compound	symmetry	case	theory	remark	result
In5AlP3As3	Cm	-	r²SCAN	-	hole mass (harmonic mean over directions) 0.144 m_e; energy of mixing from In2PAs and Al2PAs in the Cm structure 16.71 meV/atom
MgZnO2	Pmmn	(010) surface, 6.4 Å film	rigid-ion Morse (force field)	-	surface energy 1.1 J/m2
SnGaCu6	P-6m2	neutral Ga_Cu (site 1 of 2), 24-atom cell	r²SCAN	-	density of states within about 0.4 eV of the Fermi level 0.259 states/eV per atom
WMoGe2Si2	I41md	-	GGA-PBE	doubtful: it includes the strain energy of another functional's geometry	energy of mixing from WGeSi and MoGeSi in the I4mm structure -0.808 meV/atom
MgSiO3	C2/m	(001) surface, 5.5 Å film	GGA-PBEsol	-	surface energy 1.3 J/m2
NbAsP	C2/m	-	LDA	-	density of states within about 0.4 eV of the Fermi level 0.173 states/eV per atom
Th3Y	Pm-3m	-	GGA-PBEsol	-	volume 30 Å³/atom
WSnO4	I41md	(110) surface plane, 9.5 Å film	optB86b-vdW	doubtful: the cells may differ in a second way, such as a distortion that only some of them made, so their differences needn't come from the stated change	ionization potential 6.3 eV
Co2GeSi	P21	-	SevenNet-l3i5 (machine-learned potential)	-	volume 12 Å³/atom
GaInS2	P3m1	two-dimensional (2D) nanosheet, 1 layer	PBE+D3(BJ)	-	formation energy -0.6 eV/atom
GaAl2P2As	Imm2	neutral As-on-P antisite, 30-atom cell, from the pure elements	SCAN	doubtful: it includes the strain energy of another functional's geometry	formation energy 0.3 eV
Zr3Si3N8	R3	-	r²SCAN	-	computed widest gap near the Fermi level 2.836 eV; computed gap between filled and empty levels 2.836 eV
NaCl	-	(110) film, about 8 Å thick, with Li for the outermost Na	HSE06@PBE	-	ionization potential 7.9 eV
HfAgRbTe3	P21/m	(010) surface plane, 6.2 Å film	PET-OMat-S (machine-learned potential)	-	surface energy 0.3 J/m2
AlIn4P3As2	R3m	(11-20) surface plane, 6.3 Å film	GGA-PBE	-	electron affinity 4.5 eV
Al2B3P5	Cm	(010) surface plane, 6.8 Å film	WC	doubtful: it includes the strain energy of another functional's geometry	surface energy 1.1 J/m2